First-principles data

GeC$_{3}$O$_{8}$ in #5, $\mathrm{N_{O}}$ center (site 4 of 4), 6.25% N-doped | PBE+D3(BJ) | cell spin magnetic moment: 1 μ_B | highest spin moment of any atom: 0.859 μ_B